Relaxed structures from a DFT study of interstitial C near the interface of nitrided SiO2 on the polar faces of 4H-SiC

They can include metastable forms and reference structures, such as a clean host or a free molecule. Learned potentials proposed many of the starting structures, and made any amorphous part.

A periodic cell (C84H3N13O62Si122, charge +1, net moment 1 μB), relaxed in r2SCAN:
284
Lattice="11.0972 0 0 -0.4268 11.089 0 -0.4669 -0.38 26.8402" pbc="T T T"
C 7.986 0.705 0.56
C 2.037 2.068 0.702
C 3.34 7.288 0.718
C 0.196 7.949 0.666
C 10.131 2.942 0.816
N 5.013 1.387 0.931
C 1.225 5.07 0.865
C 6.34 6.574 0.902
N 8.385 8.802 0.911
N 5.415 9.575 0.898
N 2.46 10.259 0.938
N 10.552 10.982 0.905
N 7.102 3.621 0.991
N 4.207 4.3 0.97
N 9.237 5.845 1.019
Si 9.733 1.141 1.329
Si 2.004 8.558 1.31
Si 10.065 9.307 1.31
Si 7.113 10.029 1.288
Si 1.586 0.336 1.368
Si 6.687 1.903 1.369
Si 3.761 2.593 1.367
Si 0.773 3.339 1.429
Si 2.95 5.524 1.447
Si 5.011 7.921 1.407
Si 4.139 10.777 1.381
Si 8.786 4.14 1.457
Si 5.84 4.746 1.482
Si -0.147 6.259 1.471
Si 8.107 7.13 1.48
C 9.689 1.141 3.225
C 2 8.502 3.217
C 10.135 9.248 3.218
C 7.137 10.04 3.206
C 1.587 0.389 3.252
C 6.716 1.867 3.254
C 3.719 2.604 3.26
C 0.755 3.343 3.294
C 8.839 4.099 3.313
C 5.861 4.841 3.325
C 2.891 5.572 3.305
C -0.112 6.297 3.319
C 7.99 7.072 3.317
C 4.996 7.798 3.266
C 4.146 10.746 3.262
Si 6.281 0.152 3.899
Si 3.291 0.883 3.905
Si 0.308 1.614 3.895
Si 8.415 2.36 3.907
Si 5.429 3.093 3.919
Si 2.459 3.837 3.926
Si 10.558 4.569 3.935
Si 7.568 5.334 3.95
Si 4.583 6.073 3.938
Si 1.598 6.796 3.917
Si 9.711 7.551 3.932
Si 6.71 8.319 3.908
Si 3.703 9.028 3.897
Si 0.732 9.748 3.879
Si 8.848 10.498 3.866
C 6.282 0.146 5.793
C 3.296 0.884 5.793
C 0.307 1.615 5.782
C 8.419 2.359 5.793
C 5.438 3.102 5.799
C 2.454 3.843 5.803
C 10.557 4.578 5.808
C 7.564 5.333 5.818
C 4.586 6.071 5.811
C 1.595 6.8 5.803
C 9.698 7.545 5.807
C 6.704 8.293 5.796
C 3.712 9.016 5.791
C 0.735 9.744 5.774
C 8.844 10.487 5.765
Si 1.588 0.379 6.407
Si 9.698 1.118 6.407
Si 6.714 1.868 6.431
Si 3.732 2.609 6.424
Si 0.743 3.342 6.419
Si 8.842 4.091 6.422
Si 5.858 4.831 6.44
Si 2.88 5.57 6.43
Si -0.119 6.311 6.425
Si 7.988 7.058 6.439
Si 4.998 7.794 6.437
Si 2.01 8.522 6.437
Si 10.127 9.268 6.425
Si 7.137 10.011 6.426
Si 4.146 10.741 6.428
C 1.59 0.372 8.283
C 9.697 1.112 8.281
C 6.713 1.87 8.314
C 3.739 2.611 8.296
C 0.742 3.344 8.294
C 8.835 4.096 8.288
C 5.855 4.829 8.32
C 2.883 5.57 8.302
C -0.126 6.316 8.296
C 7.989 7.052 8.323
C 4.998 7.786 8.319
C 2.01 8.519 8.328
C 10.126 9.268 8.312
C 7.135 10.004 8.312
C 4.146 10.736 8.318
Si -0.11 -0.098 8.945
Si 7.994 0.637 8.947
Si 5.004 1.375 8.949
Si 2.04 2.086 8.897
Si 10.1 2.845 8.879
Si 7.139 3.6 8.948
Si 1.169 5.101 8.902
Si 9.275 5.811 8.946
Si 4.15 4.334 8.958
Si 6.279 6.554 8.957
Si 3.293 7.287 8.967
Si 0.298 8.029 8.963
Si 8.42 8.78 8.952
Si 5.427 9.504 8.958
Si 2.435 10.243 8.963
C 10.092 2.841 10.726
C -0.105 -0.091 10.847
C 7.995 0.639 10.84
C 4.999 1.373 10.839
C 2.049 2.075 10.754
C 7.145 3.604 10.838
C 1.17 5.112 10.759
C 9.277 5.806 10.843
C 6.281 6.551 10.847
C 8.422 8.785 10.842
C 4.153 4.335 10.86
C 3.285 7.277 10.869
C 0.285 8.024 10.867
C 5.421 9.49 10.852
C 2.429 10.237 10.869
Si 0.737 3.34 11.165
Si 7.996 7.053 11.449
Si 1.593 0.401 11.51
Si 9.715 1.15 11.452
Si 6.707 1.879 11.451
Si 3.71 2.607 11.468
Si 8.872 4.07 11.453
Si 5.87 4.828 11.488
Si 2.85 5.546 11.496
Si -0.116 6.282 11.499
Si 4.992 7.758 11.503
Si 1.99 8.504 11.495
Si 10.124 9.287 11.489
Si 7.128 10.004 11.466
Si 4.146 10.732 11.467
C 0.738 3.333 12.888
C 6.691 1.887 13.316
C 8.003 7.062 13.312
C 7.119 10.011 13.35
C 9.731 1.176 13.35
C 3.693 2.616 13.373
C 8.906 4.055 13.372
C 5.908 4.835 13.399
C 2.83 5.508 13.426
C -0.123 6.259 13.449
C 4.974 7.727 13.422
C 1.974 8.494 13.376
C 10.118 9.318 13.397
C 4.144 10.716 13.351
C 1.594 0.421 13.495
Si 6.264 0.16 13.946
Si 0.364 1.844 13.913
Si 8.411 2.363 13.942
Si 2.219 3.742 13.899
Si -0.368 4.389 13.916
Si 7.663 5.335 13.935
Si 3.691 8.99 13.934
Si 3.336 0.89 13.998
Si 5.428 3.129 13.992
Si 9.681 7.588 13.968
Si 6.704 8.267 13.983
Si 8.81 10.558 13.963
Si 4.553 5.966 14.058
Si 1.575 6.741 14.076
Si 0.724 9.749 14.08
C 0.746 3.307 15.209
H 6.713 8.262 15.464
O 3.633 0.962 15.62
O 8.388 2.193 15.583
O 7.94 5.46 15.552
O 3.496 8.954 15.558
O 8.559 10.742 15.601
N 6.307 0.4 15.688
O 4.539 5.672 15.697
N 9.505 7.783 15.68
N 5.38 3.095 15.752
N 1.644 6.804 15.849
N 0.743 9.434 15.83
Si 7.922 0.755 16.209
Si 5.056 1.448 16.272
H 0.733 3.281 16.299
Si 2.145 8.443 16.297
Si 8.978 6.329 16.439
Si 4.999 4.485 16.727
O 10.352 5.45 16.693
Si -0.614 8.776 16.708
Si 0.622 6.25 17.145
O 6.091 5.18 17.718
O 0.048 7.675 17.719
O 7.895 0.874 17.793
O 3.899 3.899 17.813
O 8.199 6.782 17.754
O 2.618 8.416 17.822
O 9.764 9.675 17.846
O 4.876 1.461 17.879
Si 6.843 6.361 18.515
O 1.206 5.643 18.555
Si 3.975 2.541 18.704
O 5.933 7.689 18.71
O 0.246 0.65 18.863
O 2.489 1.976 18.972
Si 9.988 10.455 19.236
Si 7.602 0.382 19.294
Si 2.459 8.844 19.355
O 2.045 10.407 19.365
O 5.995 10.351 19.351
Si 1.7 0.726 19.578
O 8.972 -0.276 19.799
Si 5.513 8.846 19.765
O 7.398 5.814 19.929
O 10.126 6.133 19.932
Si 0.662 6.364 19.941
O 3.923 8.774 20.032
O 4.689 2.706 20.132
O 1.412 7.82 20.069
O 7.404 1.724 20.178
O -0.404 9.79 20.581
Si 8.806 5.533 20.67
O 8.816 3.922 20.948
O 1.418 0.834 21.188
O 6.216 8.462 21.172
O 1.086 5.654 21.34
Si 7.842 2.703 21.4
Si 5.048 2.419 21.664
Si 0.192 10.654 21.84
O 6.411 3.254 21.988
O 5.412 0.901 22.124
O 8.755 6.318 22.08
O 7.562 10.482 22.167
O 3.703 2.75 22.501
Si 6.63 9.224 22.516
O 8.631 1.867 22.551
O 10.513 0.052 22.784
O 1.233 9.871 22.815
Si 1.155 5.688 22.939
Si 8.962 0.351 23.019
O 6.423 5.804 23.112
Si 7.807 6.663 23.306
O 1.611 4.199 23.359
O 7.459 8.216 23.439
O 5.351 9.735 23.356
O 2.238 6.759 23.477
Si 5.278 0.16 23.56
Si 2.982 3.466 23.734
O -0.197 6.064 23.726
O 3.725 0.135 23.928
O 4.097 4.591 24.107
Si 5.197 5.721 24.111
Si 2.02 10.286 24.174
O 4.572 7.182 24.355
O 8.62 0.01 24.587
O 8.509 6.349 24.723
Si 2.994 7.422 24.723
O 6.129 0.863 24.773
O 2.554 8.946 24.902
O 2.586 2.508 24.977
Si 10.04 5.998 25.088
O 1.506 0.072 25.154
O -0.088 2.098 25.217
O 8.241 2.363 25.377
Si 7.585 0.854 25.518
O 9.975 4.433 25.51
O 5.955 5.25 25.576
Si 1.404 1.611 25.665
Si 9.719 2.873 25.838
O 2.778 6.629 26.132
O -0.374 7.128 26.089
C 6.018 6.205 26.379
H 0.804 4.696 26.615

A periodic cell (C84H3N13O62Si122, charge -3, net moment 1 μB), relaxed in r2SCAN:
284
Lattice="11.0972 0 0 -0.4268 11.089 0 -0.4669 -0.38 26.8402" pbc="T T T"
C 7.99 0.68 0.551
C 2.037 2.062 0.707
C 3.323 7.281 0.703
C 0.233 7.949 0.698
C 10.124 2.949 0.796
C 6.375 6.477 0.758
N 5.011 1.371 0.933
C 1.219 5.062 0.872
N 8.407 8.784 0.877
N 5.407 9.556 0.851
N 2.454 10.249 0.939
N 10.551 10.973 0.895
N 7.081 3.563 1.047
N 4.195 4.281 0.966
N 9.282 5.853 1.067
Si 9.735 1.135 1.313
Si 5.109 7.813 1.296
Si 2.015 8.543 1.334
Si 10.063 9.285 1.293
Si 7.107 9.958 1.275
Si 1.579 0.325 1.364
Si 6.686 1.882 1.383
Si 3.769 2.591 1.366
Si 0.764 3.334 1.427
Si 8.761 4.152 1.417
Si 5.847 4.778 1.433
Si 2.96 5.512 1.432
Si 8.032 7.091 1.43
Si 4.152 10.744 1.357
Si -0.143 6.258 1.493
C 9.692 1.125 3.217
C 5.003 7.761 3.213
C 2.005 8.489 3.229
C 10.137 9.232 3.214
C 7.139 10.015 3.197
C 4.154 10.717 3.25
C 1.591 0.374 3.252
C 6.716 1.83 3.265
C 3.722 2.58 3.263
C 0.753 3.33 3.295
C 8.841 4.079 3.298
C 5.863 4.814 3.315
C 2.895 5.552 3.299
C -0.094 6.287 3.339
C 7.998 7.046 3.305
Si 6.707 8.282 3.838
Si 8.843 10.48 3.844
Si 6.29 0.119 3.885
Si 3.304 0.854 3.889
Si 0.308 1.597 3.873
Si 8.415 2.343 3.883
Si 5.44 3.073 3.901
Si 2.464 3.821 3.905
Si 10.552 4.559 3.92
Si 7.571 5.317 3.924
Si 4.594 6.055 3.903
Si 1.615 6.779 3.91
Si 9.703 7.524 3.913
Si 3.727 8.985 3.862
Si 0.737 9.729 3.867
C 6.289 0.117 5.789
C 3.304 0.858 5.789
C 0.314 1.594 5.774
C 8.427 2.337 5.785
C 5.444 3.074 5.795
C 2.461 3.818 5.796
C 10.562 4.556 5.804
C 7.57 5.307 5.812
C 4.594 6.044 5.8
C 1.606 6.776 5.804
C 9.707 7.526 5.804
C 6.711 8.264 5.771
C 3.727 8.989 5.776
C 0.742 9.723 5.772
C 8.852 10.466 5.757
Si 1.594 0.357 6.394
Si 9.704 1.097 6.39
Si 6.72 1.843 6.411
Si 3.74 2.585 6.41
Si 0.749 3.322 6.4
Si 8.846 4.07 6.406
Si 5.864 4.807 6.42
Si 2.892 5.547 6.414
Si -0.112 6.291 6.41
Si 7.992 7.036 6.414
Si 5.012 7.768 6.41
Si 2.023 8.5 6.416
Si 10.133 9.247 6.41
Si 7.143 9.977 6.399
Si 4.154 10.713 6.411
C 1.595 0.357 8.282
C 9.703 1.095 8.276
C 6.718 1.852 8.306
C 3.742 2.593 8.294
C 0.747 3.326 8.285
C 8.841 4.077 8.285
C 5.859 4.81 8.315
C 2.888 5.55 8.299
C -0.119 6.296 8.294
C 7.994 7.034 8.316
C 5.005 7.766 8.309
C 2.016 8.501 8.317
C 10.131 9.252 8.31
C 7.14 9.981 8.299
C 4.151 10.716 8.312
Si -0.105 -0.113 8.939
Si 7.996 0.616 8.929
Si 5.009 1.356 8.937
Si 2.041 2.074 8.893
Si 10.109 2.829 8.872
Si 7.143 3.582 8.935
Si 1.175 5.079 8.898
Si 9.28 5.794 8.934
Si 6.284 6.537 8.942
Si 0.304 8.013 8.95
Si 8.424 8.762 8.938
Si 5.433 9.485 8.943
Si 4.155 4.316 8.951
Si 3.3 7.271 8.952
Si 2.441 10.223 8.951
C 10.102 2.832 10.726
C -0.097 -0.099 10.846
C 7.996 0.622 10.824
C 5.004 1.36 10.831
C 2.049 2.069 10.755
C 7.148 3.591 10.831
C 1.173 5.092 10.766
C 9.282 5.794 10.839
C 6.285 6.539 10.842
C 8.425 8.773 10.837
C 5.424 9.479 10.847
C 4.156 4.32 10.861
C 3.291 7.264 10.857
C 0.29 8.014 10.859
C 2.432 10.217 10.858
Si 0.742 3.324 11.19
Si 9.713 1.144 11.442
Si 6.713 1.863 11.437
Si 8.879 4.052 11.447
Si 8.002 7.041 11.437
Si 1.613 0.396 11.512
Si 3.707 2.587 11.47
Si 5.873 4.814 11.474
Si 2.851 5.536 11.494
Si -0.105 6.269 11.493
Si 4.993 7.747 11.488
Si 1.996 8.487 11.485
Si 10.131 9.277 11.475
Si 7.128 9.993 11.451
Si 4.144 10.721 11.46
C 0.742 3.301 12.921
C 9.721 1.165 13.332
C 6.687 1.875 13.31
C 8.008 7.05 13.307
C 7.123 10.001 13.345
C 3.696 2.604 13.376
C 8.91 4.045 13.369
C 5.912 4.822 13.396
C 2.835 5.5 13.424
C -0.118 6.246 13.445
C 4.979 7.713 13.415
C 1.975 8.481 13.378
C 10.123 9.308 13.393
C 4.15 10.698 13.354
C 1.609 0.409 13.485
Si 6.262 0.149 13.937
Si 8.412 2.35 13.908
Si 2.23 3.731 13.933
Si -0.364 4.373 13.924
Si 7.669 5.321 13.925
Si 9.691 7.576 13.948
Si 3.695 8.975 13.923
Si 3.341 0.878 13.98
Si 0.357 1.799 13.976
Si 5.424 3.116 13.982
Si 4.557 5.956 14.045
Si 6.708 8.257 13.967
Si 8.818 10.555 13.951
Si 1.576 6.724 14.066
Si 0.728 9.753 14.069
C 0.754 3.304 15.242
H 6.718 8.248 15.45
O 3.635 0.953 15.622
O 8.383 2.192 15.559
O 7.939 5.453 15.552
O 3.506 8.921 15.555
O 8.544 10.73 15.594
N 6.301 0.397 15.69
O 4.565 5.687 15.699
N 9.52 7.771 15.67
N 5.383 3.094 15.754
N 0.754 9.426 15.827
N 1.633 6.786 15.865
Si 7.92 0.759 16.184
Si 5.052 1.451 16.27
H 0.741 3.294 16.334
Si 2.145 8.426 16.283
Si 8.977 6.327 16.43
Si 5.008 4.489 16.716
O 10.336 5.45 16.749
Si -0.606 8.774 16.689
Si 0.61 6.255 17.171
O 6.105 5.172 17.723
O 8.192 6.802 17.739
O 0.04 7.688 17.73
O 7.906 0.896 17.768
O 3.91 3.924 17.82
O 2.606 8.42 17.818
O 9.762 9.683 17.82
O 4.885 1.492 17.89
Si 6.847 6.369 18.507
O 1.169 5.662 18.602
Si 3.982 2.571 18.719
O 5.916 7.691 18.672
O 0.247 0.666 18.814
O 2.488 1.996 18.94
Si 9.989 10.473 19.201
Si 7.602 0.401 19.263
Si 2.451 8.865 19.344
O 2.044 10.431 19.346
O 5.998 10.363 19.295
Si 1.693 0.75 19.547
Si 5.513 8.86 19.723
O 8.975 -0.258 19.762
O 7.405 5.85 19.926
O 10.113 6.221 20.047
Si 0.656 6.393 19.998
O 3.925 8.806 19.999
O 7.401 1.741 20.139
O 1.412 7.854 20.08
O 4.629 2.756 20.176
O -0.398 9.822 20.545
Si 8.783 5.55 20.724
O 8.867 3.919 20.846
O 1.391 0.88 21.146
O 6.229 8.482 21.112
Si 7.873 2.731 21.346
O 1.13 5.679 21.37
Si 5.079 2.567 21.714
Si 0.177 10.695 21.815
O 6.48 3.372 21.899
O 5.424 1.04 22.149
O 7.533 10.522 22.102
O 8.613 6.187 22.18
O 8.633 1.886 22.501
Si 6.612 9.253 22.467
O 3.851 3.009 22.642
O 10.481 0.073 22.736
O 1.23 9.93 22.776
Si 8.928 0.365 22.994
Si 1.228 5.77 22.983
O 5.306 9.793 23.238
O 1.72 4.312 23.445
Si 7.741 6.68 23.437
O 2.299 6.884 23.438
O 7.449 8.261 23.371
Si 5.272 0.218 23.544
O 6.341 5.878 23.453
O -0.143 6.13 23.73
O 3.709 0.191 23.867
Si 3.099 3.64 23.923
Si 2 10.357 24.154
O 8.582 -0.022 24.537
O 4.123 4.741 24.471
O 4.548 7.366 24.605
Si 5.254 5.89 24.667
O 6.133 0.851 24.772
O 8.635 6.616 24.757
Si 2.954 7.508 24.779
O 2.48 9.033 24.907
O 2.625 2.553 25.022
O 1.478 0.158 25.094
Si 10.088 6.064 25.109
O -0.061 2.187 25.205
O 8.291 2.312 25.327
O 9.953 4.48 25.444
Si 7.595 0.838 25.535
Si 1.412 1.675 25.683
Si 9.712 2.924 25.831
O 7.132 4.808 25.926
O 2.553 6.681 26.113
O -0.288 7.139 26.119
C 6.159 5.585 26.195
H 0.784 4.702 26.622

A periodic cell (C84H3N13O62Si122, charge -2), relaxed in r2SCAN:
284
Lattice="11.0972 0 0 -0.4268 11.089 0 -0.4669 -0.38 26.8402" pbc="T T T"
C 7.984 0.721 0.563
C 2.034 2.059 0.724
C 3.307 7.311 0.709
C 0.23 7.943 0.697
C 10.137 2.939 0.812
N 5.012 1.385 0.945
C 1.223 5.056 0.872
C 6.181 6.498 0.929
N 8.408 8.895 0.946
N 5.406 9.569 0.897
N 10.565 10.993 0.912
N 7.1 3.618 0.991
N 4.179 4.271 0.988
N 2.454 10.257 0.952
N 9.295 5.787 1.067
Si 8.009 7.087 1.206
Si 9.735 1.144 1.32
Si 1.998 8.552 1.335
Si 10.059 9.31 1.303
Si 7.112 10.025 1.29
Si 1.585 0.332 1.379
Si 6.691 1.923 1.372
Si 3.758 2.59 1.383
Si 0.769 3.336 1.434
Si 2.95 5.52 1.427
Si 5.019 7.866 1.392
Si 4.148 10.76 1.383
Si 8.787 4.142 1.465
Si 5.827 4.78 1.455
Si -0.154 6.242 1.487
C 9.686 1.137 3.228
C 7.99 7.072 3.231
C 2.003 8.504 3.241
C 10.146 9.246 3.223
C 7.124 10.045 3.216
C 1.585 0.386 3.269
C 6.709 1.862 3.266
C 3.714 2.592 3.28
C 0.749 3.34 3.304
C 8.832 4.085 3.327
C 5.848 4.819 3.334
C 2.885 5.572 3.303
C -0.105 6.296 3.338
C 4.976 7.796 3.282
C 4.141 10.739 3.275
Si 6.719 8.291 3.848
Si 8.841 10.485 3.85
Si 6.275 0.147 3.897
Si 3.291 0.876 3.906
Si 0.301 1.609 3.891
Si 8.406 2.357 3.899
Si 5.427 3.093 3.92
Si 2.459 3.837 3.915
Si 10.545 4.571 3.927
Si 7.56 5.357 3.897
Si 4.584 6.067 3.925
Si 1.598 6.795 3.914
Si 9.674 7.538 3.886
Si 3.706 9.016 3.901
Si 0.728 9.741 3.88
C 6.272 0.138 5.804
C 3.287 0.877 5.806
C 0.299 1.609 5.789
C 8.409 2.348 5.8
C 5.43 3.088 5.812
C 2.446 3.837 5.808
C 10.549 4.571 5.812
C 7.556 5.328 5.803
C 4.577 6.062 5.815
C 1.591 6.795 5.813
C 9.688 7.538 5.794
C 6.697 8.282 5.779
C 3.703 9.015 5.807
C 0.728 9.739 5.786
C 8.836 10.481 5.765
Si 1.579 0.372 6.403
Si 9.688 1.11 6.397
Si 6.705 1.859 6.426
Si 3.726 2.603 6.419
Si 0.735 3.338 6.409
Si 8.829 4.089 6.402
Si 5.854 4.825 6.421
Si 2.876 5.566 6.422
Si -0.13 6.309 6.407
Si 7.979 7.051 6.413
Si 4.997 7.788 6.418
Si 2.006 8.518 6.432
Si 10.116 9.257 6.407
Si 7.128 9.995 6.405
Si 4.138 10.735 6.427
C 1.584 0.37 8.291
C 9.691 1.107 8.285
C 6.708 1.866 8.322
C 3.732 2.608 8.305
C 0.736 3.34 8.298
C 8.828 4.093 8.286
C 5.85 4.825 8.321
C 2.877 5.566 8.308
C -0.132 6.312 8.295
C 7.982 7.048 8.319
C 4.994 7.782 8.32
C 2.004 8.515 8.335
C 10.12 9.263 8.313
C 7.128 9.998 8.31
C 4.141 10.733 8.329
Si -0.117 -0.103 8.937
Si 7.987 0.631 8.939
Si 4.999 1.372 8.947
Si 2.033 2.085 8.895
Si 10.094 2.842 8.871
Si 7.133 3.598 8.94
Si 1.163 5.098 8.896
Si 9.268 5.809 8.933
Si 6.274 6.551 8.946
Si 8.413 8.775 8.941
Si 4.146 4.332 8.952
Si 3.289 7.285 8.96
Si 0.291 8.025 8.954
Si 5.422 9.499 8.951
Si 2.43 10.239 8.959
C 10.089 2.842 10.726
C -0.107 -0.091 10.849
C 7.99 0.635 10.841
C 4.995 1.373 10.845
C 2.044 2.075 10.76
C 7.141 3.603 10.84
C 1.165 5.11 10.763
C 9.273 5.805 10.842
C 6.277 6.551 10.849
C 8.416 8.784 10.841
C 4.149 4.333 10.867
C 3.283 7.275 10.871
C 0.281 8.024 10.867
C 5.416 9.49 10.857
C 2.425 10.233 10.873
Si 0.733 3.34 11.165
Si 9.708 1.151 11.443
Si 6.704 1.877 11.447
Si 8.868 4.067 11.445
Si 7.992 7.052 11.441
Si 1.594 0.401 11.507
Si 3.703 2.604 11.47
Si 5.867 4.827 11.482
Si 2.844 5.546 11.493
Si -0.119 6.281 11.492
Si 4.987 7.757 11.496
Si 1.987 8.5 11.49
Si 10.12 9.285 11.478
Si 7.122 10.003 11.459
Si 4.141 10.732 11.467
C 0.734 3.329 12.893
C 9.725 1.176 13.346
C 6.684 1.886 13.32
C 7.999 7.062 13.31
C 3.688 2.615 13.382
C 8.902 4.055 13.371
C 5.904 4.834 13.404
C 2.825 5.507 13.431
C -0.127 6.257 13.45
C 4.97 7.724 13.425
C 1.969 8.492 13.379
C 10.115 9.318 13.393
C 7.113 10.011 13.352
C 4.139 10.715 13.361
C 1.593 0.422 13.5
Si 0.357 1.837 13.92
Si 8.407 2.362 13.929
Si 2.216 3.741 13.904
Si -0.374 4.388 13.913
Si 7.662 5.335 13.93
Si 3.687 8.988 13.93
Si 6.256 0.161 13.95
Si 3.334 0.89 14.006
Si 5.421 3.128 13.993
Si 9.68 7.588 13.955
Si 6.7 8.266 13.978
Si 8.809 10.558 13.952
Si 4.549 5.965 14.057
Si 1.569 6.739 14.075
Si 0.719 9.753 14.072
C 0.735 3.303 15.215
O 7.947 5.461 15.549
H 6.713 8.256 15.461
O 3.633 0.964 15.638
O 8.386 2.194 15.575
O 3.496 8.947 15.559
O 8.556 10.738 15.592
N 6.303 0.406 15.701
O 4.536 5.678 15.703
N 9.512 7.787 15.671
N 5.374 3.099 15.759
N 0.743 9.44 15.826
N 1.635 6.805 15.858
Si 7.925 0.755 16.198
Si 5.055 1.459 16.291
H 0.72 3.28 16.305
Si 2.138 8.446 16.289
Si 8.984 6.337 16.43
Si 5.002 4.49 16.728
O 10.35 5.456 16.712
Si -0.613 8.784 16.699
Si 0.615 6.264 17.162
O 6.117 5.174 17.697
O 8.209 6.806 17.74
O 0.036 7.689 17.724
O 7.934 0.864 17.779
O 3.916 3.923 17.839
O 2.596 8.438 17.818
O 9.774 9.696 17.834
O 4.896 1.501 17.909
Si 6.869 6.348 18.507
O 1.191 5.658 18.573
O 5.942 7.668 18.69
O 0.265 0.663 18.848
Si 3.999 2.577 18.754
O 2.51 1.994 18.986
Si 10.011 10.464 19.231
Si 7.628 0.377 19.279
O 6.02 10.345 19.304
Si 2.461 8.863 19.354
O 2.062 10.43 19.374
Si 1.709 0.747 19.587
Si 5.529 8.843 19.733
O 8.566 10.806 19.797
O 7.446 5.76 19.885
Si 0.697 6.365 19.99
O 3.94 8.79 19.989
O 7.448 1.734 20.132
O 10.159 6.188 20.052
O 1.427 7.837 20.075
O 4.66 2.778 20.203
O -0.369 9.804 20.564
Si 8.818 5.519 20.716
O 8.951 3.893 20.875
O 6.223 8.458 21.125
O 1.401 0.865 21.186
Si 7.949 2.702 21.349
O 1.224 5.627 21.327
Si 5.173 2.553 21.718
Si 0.206 10.662 21.846
O 6.567 3.363 21.893
O 5.511 1.012 22.108
O 8.577 6.222 22.123
O 7.569 10.422 22.172
O 8.677 1.819 22.495
Si 6.571 9.199 22.506
O 4.023 2.968 22.739
O 10.51 0.006 22.783
O 1.274 9.905 22.796
Si 1.354 5.718 22.936
Si 8.957 0.307 23.022
O 5.273 9.795 23.245
O 1.958 4.313 23.391
O 2.25 6.956 23.419
O 7.272 8.154 23.45
Si 5.289 0.234 23.521
Si 7.814 6.649 23.473
O 6.583 5.633 23.721
O -0.02 5.895 23.713
O 3.719 0.261 23.822
Si 3.241 3.587 23.999
Si 2.064 10.364 24.152
O 4.585 7.217 24.275
O 8.612 -0.003 24.584
O 8.942 6.79 24.572
O 4.269 4.604 24.684
Si 5.328 5.827 24.745
Si 3.06 7.517 24.702
O 6.146 0.861 24.761
O 2.661 9.065 24.879
O 1.52 0.133 25.112
O 2.643 2.527 25.06
Si 10.225 6.036 25.074
O -0.046 2.194 25.217
O 8.274 2.35 25.346
Si 7.597 0.859 25.539
O 9.874 4.49 25.468
Si 1.423 1.654 25.695
Si 9.721 2.922 25.844
O 2.762 6.728 26.096
O -0.159 7.088 26.125
O 7.26 6.619 26.277
C 6.035 6.076 26.353
H 0.794 4.682 26.621
